{"compound": "Pd2Ge(10-10)/AlF3(01-12) Schottky contact", "method": "r2SCAN+rVV10 with HSE06 band edges", "remark": "this method failed a lab check: a barrier's change between two metals on one substrate", "electron barrier [eV]": 2.02, "hole barrier [eV]": 8.72}
{"compound": "Gd2BiO2(001)/Bi2SiO5(100) Schottky contact", "method": "r2SCAN+rVV10 with HSE06 band edges", "remark": "this method failed a lab check: a barrier's change between two metals on one substrate; 4f levels left out", "electron barrier [eV]": 0.75}
{"compound": "Ru(0001) contact to single-layer PbI2", "method": "r2SCAN+rVV10 with HSE06 band edges", "remark": "this method failed a lab check: a barrier's change between two contacts, against spectra", "electron barrier [eV]": -0.052}
{"compound": "Mo2C(010)/Li3Sb(111) Schottky contact", "method": "r2SCAN+rVV10 with HSE06 band edges", "remark": "this method failed a lab check: a barrier's change between two metals on one substrate", "electron barrier [eV]": 0.68, "hole barrier [eV]": 0.35}
{"compound": "TaN(10-10) [P-6m2]/Bi2O2Te(112) Schottky contact", "method": "r2SCAN+rVV10 with HSE06 band edges", "remark": "this method failed a lab check: a barrier's change between two metals on one substrate", "electron barrier [eV]": 0.05}
{"compound": "Ag(111) on LiTaO3(11−20) (lithium niobate structure)", "method": "r2SCAN+rVV10 with HSE06 band edges", "electron barrier [eV]": 1.34}
{"compound": "Ti(0001) contact to single-layer BiOCl", "method": "r2SCAN+rVV10 with HSE06 band edges", "remark": "the sheet didn't stay whole; this method failed a lab check: a barrier's change between two contacts, against spectra", "electron barrier [eV]": 2.321}
{"compound": "Gd on Ga2AsP(001)", "method": "r2SCAN with HSE06 band edges", "remark": "this method failed a lab check: a barrier's change between two contacts on one III–V crystal; this method failed a lab check: a barrier's change between two nitrides or other such compounds on Si or Ge; 4f levels left out", "electron barrier [eV]": 0.71}
{"compound": "monolayer Bi2Se3 on Sn(101)", "method": "r2SCAN+rVV10 with HSE06 band edges", "remark": "this method failed a lab check: a barrier's change between two contacts, against spectra", "electron barrier [eV]": -0.892}
{"compound": "CuAu(101) bonded to LiTaO3(11−20)", "method": "r2SCAN+rVV10 with HSE06 band edges", "electron barrier [eV]": 1.45}
{"compound": "NbS2 contact to single-layer BiOCl", "method": "r2SCAN+rVV10 with HSE06 band edges", "remark": "this method failed a lab check: a barrier's change between two contacts, against spectra", "electron barrier [eV]": 1.449}
{"compound": "Bi(0001) contact to single-layer BiOI", "method": "r2SCAN+rVV10 with HSE06 band edges", "remark": "this method failed a lab check: a barrier's change between two contacts, against spectra", "electron barrier [eV]": -0.425}
{"compound": "InBi on β-Ga2O3(100)", "method": "r2SCAN with HSE06 band edges", "remark": "this method failed its lab check", "electron barrier [eV]": 0.37}
{"compound": "Co(0001) contact to single-layer Bi2Te3", "method": "r2SCAN+rVV10 with HSE06 band edges", "remark": "this method failed a lab check: a barrier's change between two contacts, against spectra", "electron barrier [eV]": -1.013, "hole barrier [eV]": 1.451}
{"compound": "Au(111) contact to single-layer BiOI", "method": "r2SCAN+rVV10 with HSE06 band edges", "remark": "this method failed a lab check: a barrier's change between two contacts, against spectra", "electron barrier [eV]": -0.328}
{"compound": "W/CdZnTe2(001) Schottky contact", "method": "r2SCAN with HSE06 band edges", "remark": "this method failed a lab check: a barrier's change between two contacts on one III–V crystal; this method failed a lab check: a barrier's change between two nitrides or other such compounds on Si or Ge", "electron barrier [eV]": 1.00, "hole barrier [eV]": 0.47}
{"compound": "monolayer PbI2 on Ti(10-10)", "method": "r2SCAN+rVV10 with HSE06 band edges", "remark": "the sheet didn't stay whole; this method failed a lab check: a barrier's change between two contacts, against spectra", "electron barrier [eV]": 0.58}
{"compound": "a-Ti0.9Sc0.1O1.95/single-layer MoTe2 stack", "method": "r2SCAN with hybrid band edges", "remark": "a learned potential made the glass; this method failed its lab check", "electron barrier [eV]": 0.101}
{"compound": "a-Ti0.9Ta0.1O2.05/single-layer MoSe2 stack", "method": "r2SCAN with hybrid band edges", "remark": "a learned potential made the glass; this method failed its lab check", "electron barrier [eV]": 0.116}
{"compound": "TbZn(110)/SnS(100) Schottky contact", "method": "r2SCAN+rVV10 with HSE06 band edges", "remark": "this method failed a lab check: a barrier's change between two metals on one substrate; 4f levels left out", "electron barrier [eV]": 0.16}
{"compound": "Fe/α-Ga2O3(0001) Schottky contact", "method": "r2SCAN with HSE06 band edges", "remark": "this method failed its lab check", "electron barrier [eV]": 0.90}
{"compound": "Ti2AlC/In2AsP(001) Schottky contact", "method": "r2SCAN with HSE06 band edges", "remark": "this method failed a lab check: a barrier's change between two contacts on one III–V crystal; this method failed a lab check: a barrier's change between two nitrides or other such compounds on Si or Ge", "electron barrier [eV]": -0.25}
{"compound": "monolayer BiOCl on PdTe2", "method": "r2SCAN+rVV10 with HSE06 band edges", "remark": "this method failed a lab check: a barrier's change between two contacts, against spectra", "electron barrier [eV]": -0.005}
{"compound": "P4/nmm ZrSiSe(001) on I23 Bi12SiO20(100)", "method": "r2SCAN+rVV10 with HSE06 band edges", "remark": "this method failed a lab check: a barrier's change between two metals on one substrate", "electron barrier [eV]": 0.83}